Calculated properties

| Crystal | Symmetry | System | Functional | Electronic DOS in a window of about ±0.4 eV centered on the Fermi energy [states/eV per atom] |
|---|---|---|---|---|
| Zr5Ga4 | P63/mcm | Ta substituting for Zr (14-fold site), 1 in 20 | DFT-PBEsol | 0.872 |
| Al$_4$Te$_3$S | Pm$\bar{3}$m | - | DFT (r2SCAN) | 0.346 |
| YGa$_2$Sb | P4/mmm | neutral H interstitial, 32-atom host supercell | r2SCAN+D3(BJ)+SOC | 0.339 |
| Nb$_2$CuZn$_3$ | P6$_3$/mmc | neutral Nb monovacancy, 36-atom host supercell | DFT (r2SCAN) | 0.657 |